Simulation summary

GFN1-xTB (tight binding) run on GeSi5 in P3m1, +2.4% uniaxial strain along [11-20], other dimensions held finished: energy relative to the unstrained structure = 5.556 meV/atom, uniaxial stress (tension positive) = 3.220 GPa
rVV10 run on triclinic C4N5Se3 in P-1, triclinic, -2% (001) biaxial strain finished: energy relative to the unstrained structure = 2.320 meV/atom, mean in-plane stress (negative in compression) = -1.418 GPa
DFT-r2SCAN run on Pd2Co3Pt2Ni in I-4m2, -1.5% biaxial strain in the (100) plane (remark: doubtful) finished: energy relative to the unstrained structure = -5.003 meV/atom
DFT-PBEsol run on MgZnGeSiAs4 in I-4, +1.2% uniaxial strain along [110] finished: energy relative to the unstrained structure = 0.810 meV/atom, uniaxial stress (tension positive) = 0.962 GPa
HSE06+D3 run on α-mercuric sulfide, +1.5% (11-20) biaxial strain finished: energy relative to the unstrained structure = 1.008 meV/atom, mean in-plane stress (negative in compression) = 0.484 GPa
DFT-PBEsol run on BN in F-43m, -2% biaxial strain in the (111) plane finished: energy relative to the unstrained structure = 16.74 meV/atom, mean in-plane stress (negative in compression) = -23.30 GPa
PET-MAD-S 1.6 (machine-learned potential) run on trigonal In2Pd2AgNi in P3m1, trigonal, (11-20) biaxial strain, ε∥ = +2%, ε⊥ = 0 finished: energy relative to the unstrained structure = 10.40 meV/atom, mean in-plane stress (negative in compression) = 4.855 GPa
MACE-MPA-0 (machine-learned potential) run on monoclinic Al6GaNAs6 in Cm, monoclinic, uniaxial strain ε = -2.4% along [100] finished: energy relative to the unstrained structure = 2.071 meV/atom, uniaxial stress (tension positive) = -1.264 GPa
r²SCAN+D3(BJ) run on tetragonal Sb3S3O2 in I4/mmm, tetragonal, -3% (001) biaxial strain finished: energy relative to the unstrained structure = 26.28 meV/atom, mean in-plane stress (negative in compression) = -7.632 GPa
PET-MAD-S 1.6 (machine-learned potential) run on tetragonal GaNi3 in I4/mmm, tetragonal, uniaxial strain ε = +1.5% along [110] finished: energy relative to the unstrained structure = 1.281 meV/atom, uniaxial stress (tension positive) = 2.464 GPa
SCAN+rVV10 run on trigonal TeAs2 in P-3m1, trigonal, uniaxial strain ε = -0.75% along [1-100] finished: energy relative to the unstrained structure = 0.409 meV/atom, uniaxial stress (tension positive) = -0.678 GPa
MACE-MPA-0 (machine-learned potential) run on tetragonal Sn5Si3 in P-4m2, tetragonal, strained +1.12% in shear between [110] and [001] finished: energy relative to the unstrained structure = 0.217 meV/atom, tangential stress = 0.219 GPa
DFT-HSE06 run on rhombohedral Ag6AsPO8 in R3, rhombohedral, -4.5% (10-10) biaxial strain (remark: doubtful) finished: energy relative to the unstrained structure = 10.79 meV/atom, mean in-plane stress (negative in compression) = -2.154 GPa
PET-OMAD-S (machine-learned potential) run on orthorhombic HgSr2AsSb in Cmc21, orthorhombic, +0.5% (001) biaxial strain finished: energy relative to the unstrained structure = 0.402 meV/atom, mean in-plane stress (negative in compression) = 0.431 GPa
EAM (force field) run on orthorhombic Ni5PdFe2 in Pbam, orthorhombic, (001) biaxial strain, ε∥ = +1%, ε⊥ = 0 finished: energy relative to the unstrained structure = 2.217 meV/atom, mean in-plane stress (negative in compression) = 2.937 GPa
PET-OMat-S (machine-learned potential) run on Zr2Ta3NbN2 in P4mm, -1.6% biaxial strain in the (001) plane finished: energy relative to the unstrained structure = 6.933 meV/atom, mean in-plane stress (negative in compression) = -4.542 GPa
PET-OMAD-S (machine-learned potential) run on tetragonal Ga10NiLa2 in I4/mmm, tetragonal, +2% (100) biaxial strain finished: energy relative to the unstrained structure = 2.186 meV/atom, mean in-plane stress (negative in compression) = 0.780 GPa
PET-OMAD-S (machine-learned potential) run on monoclinic Zr2Cu4Te5S in Cm, monoclinic, +3% (001) biaxial strain finished: energy relative to the unstrained structure = 11.51 meV/atom, mean in-plane stress (negative in compression) = 2.520 GPa
DFT-PBEsol run on In7Pb5 in Pmm2, +1.5% biaxial strain in the (001) plane (remark: doubtful) finished: energy relative to the unstrained structure = 1.623 meV/atom
SCAN+rVV10 run on tetragonal SrHfO3 in I4/mcm, -0.75% uniaxial strain along [110] finished: energy relative to the unstrained structure = 0.755 meV/atom, uniaxial stress (tension positive) = -2.204 GPa
r²SCAN+D3(BJ)-ATM run on trigonal TiZr2S2Se4 in P3m1, trigonal, +2% (0001) biaxial strain finished: energy relative to the unstrained structure = 8.160 meV/atom, mean in-plane stress (negative in compression) = 2.735 GPa
PET-OMat-S (machine-learned potential) run on rhombohedral PrRbS2 in R-3m, rhombohedral, +1.5% (0001) biaxial strain finished: energy relative to the unstrained structure = 3.571 meV/atom, mean in-plane stress (negative in compression) = 1.238 GPa
OFR2 run on tetragonal Al3FeSc4 in P4/mmm, tetragonal, (001) biaxial strain, ε∥ = +2.4%, ε⊥ = 0 (remark: doubtful) finished: energy relative to the unstrained structure = 12.39 meV/atom
PET-OMAD-S (machine-learned potential) run on CsCl-type RhIn in Pm-3m, +1.5% biaxial strain in the (001) plane finished: energy relative to the unstrained structure = 2.048 meV/atom, mean in-plane stress (negative in compression) = 1.687 GPa
MACE-MPA-0 (machine-learned potential) run on hexagonal Al2Li3La in P6/mmm, hexagonal, uniaxially strained by +1% along [11-20], zero transverse strain finished: energy relative to the unstrained structure = 0.272 meV/atom, uniaxial stress (tension positive) = 0.411 GPa
PET-MAD-S 1.6 (machine-learned potential) run on tetragonal Ni2ScSi3 in I4/mmm, tetragonal, uniaxial strain ε = +2% along [100] finished: energy relative to the unstrained structure = 3.102 meV/atom, uniaxial stress (tension positive) = 3.550 GPa
DFT-PBEsol run on Sc6TeSe in Amm2, +3% biaxial strain in the (001) plane, other dimensions held finished: energy relative to the unstrained structure = 21.16 meV/atom, mean in-plane stress (negative in compression) = 4.770 GPa
MACE-MPA-0 (machine-learned potential) run on MnFe3Ni8 in Fmmm, +4.5% shear strain between [001] and [010] finished: energy relative to the unstrained structure = 9.509 meV/atom, tangential stress = 5.994 GPa
PET-OMAD-S (machine-learned potential) run on molybdenum(IV) telluride, 2D sheet, +1.6% in-plane biaxial strain finished: energy relative to the unstrained structure = 5.501 meV/atom, mean normal membrane stress (tension positive) = 1.470 N/m
PET-OMAD-S (machine-learned potential) run on rhombohedral Ni6Nb7 in R-3m, rhombohedral, uniaxially strained by +2% along [1-100], zero transverse strain finished: energy relative to the unstrained structure = 4.591 meV/atom, uniaxial stress (tension positive) = 5.117 GPa
CHGNet 0.3.0 (machine-learned potential) run on brookite titania in Pbca, orthorhombic, strained +6.75% in shear between [010] and [001] finished: energy relative to the unstrained structure = 8.855 meV/atom, tangential stress = 3.854 GPa
MACE-MPA-0 (machine-learned potential) run on Sb4Te3 in R-3m, -1.5% uniaxial strain along [11-20] finished: energy relative to the unstrained structure = 0.852 meV/atom, uniaxial stress (tension positive) = -0.545 GPa